r²SCAN+rVV10 gives a-Ga$_{0.1}$Sb$_{0.23}$Te$_{0.27}$Se$_{0.4}$ (remark: a learned potential made the glass) a mass per unit volume of 5.381 g cm⁻³, an elastic modulus of 23.025 GPa, an average distance between bonded atoms of 2.651 Å and an E$_{form}$ of -0.198 eV/atom. r²SCAN+rVV10 gives a-Hf$_{0.63}$Si$_{0.3}$Zr$_{0.07}$O$_{2}$ (remark: a learned potential made the glass) a mass per unit volume of 6.960 g cm⁻³, an elastic modulus of 121.090 GPa, an average cation coordination number of 5.605, an average distance between bonded atoms of 2.008 Å and an E$_{form}$ of -3.464 eV/atom. r²SCAN+rVV10 predicts that amorphous Sb55S17Te17Se11 (remark: a learned potential made the glass) has a mass per unit volume of 5.487 g cm⁻³, an elastic modulus of 25.104 GPa, a mean number of nearest neighbours of 2.729, an average distance between bonded atoms of 2.759 Å and an E$_{form}$ of -0.055 eV/atom. r²SCAN+rVV10 gives amorphous As20Te80 (remark: a learned potential made the glass; this method failed its lab check; its conductivities tend to be low) a k$_{AF}$ (T = 300 K) of 0.139 W/(m·K) and a thermal diffusivity at room temperature of 0.118 mm²/s.